First-principles data

At the r²SCAN level, an interstitial Ru atom in monoclinic hafnium(IV) oxide (#14) (net magnetization 1 μB (q = -1), 0 μB (q = -2)) (remark: one charge is never the lowest (negative U); the host also self-traps holes; such values missed their lab check) shows an emission bandwidth at 0 K for hole capture by a center of charge -2 of 0.48 eV. At the DD-r²SCAN level, Na on the Ga site in wurtzite gallium mononitride (net magnetization 1 μB (q = -1), 0 μB (q = -2)) (remark: such values missed their lab check) shows a photoluminescence linewidth at 0 K for recombination of a conduction-band electron with the defect in charge state -1 of 0.43 eV and an emission bandwidth at 0 K for hole capture by a center of charge -2 of 0.36 eV. At the r²SCAN level, an interstitial Ta atom in 4H-carborundum (net magnetization 0 μB (q = +1), 1 μB (q = 0)) (remark: a lower electronic state was found; such values missed their lab check) shows an emission bandwidth at 0 K for hole capture by a center of charge 0 of 0.30 eV. At the HISS level, a substitutional Se impurity in diamond cubic elemental silicon (#227) (net magnetization 1 μB (q = +1), 0 μB (q = 0)) (remark: such values missed their lab check) shows a photoluminescence linewidth at 0 K for recombination of a conduction-band electron with the defect in charge state +1 of 0.06 eV and an emission bandwidth at 0 K for hole capture by a center of charge 0 of 0.06 eV.